Calculated properties

HSE06 hybrid DFT run on GaN, iron atom occupying a gallium lattice site next to a zinc atom occupying a gallium lattice site (Fe(Ga)–Zn(Ga)), charge -1, spin 5/2, about Cs symmetry, nucleus: Ga with 4 N at 1.94 to 1.95 Å, 3.19 Å from the atom with the most spin (remark: the isotropic part lacks core polarization) finished: ⁶⁹Ga isotropic hyperfine coupling = 6.06 MHz, Ga-69 dipolar hyperfine constant A_dip (A∥ = A_iso + 2A_dip) = 0.89 MHz
r²SCAN on HSE06 geometries run on β-Ga2O3 (C2/m), Hf on Ga's site next to a vacancy of Ga, charge 0, spin 1, on the Ga site with 4 O at a mean 1.84 Å and the Ga site with 4 O at a mean 1.84 Å, about C2h symmetry, nucleus: Ga with 4 O at 1.82 to 1.86 Å, 4.28 Å from the atom with the most spin, mean of 2 alike (remark: the isotropic part lacks core polarization; in a test radical the isotropic part was over 25% off the all-electron value) finished: ⁶⁹Ga isotropic hyperfine coupling = -2.89 MHz, Ga-69 dipolar hyperfine constant A_dip (A∥ = A_iso + 2A_dip) = 0.14 MHz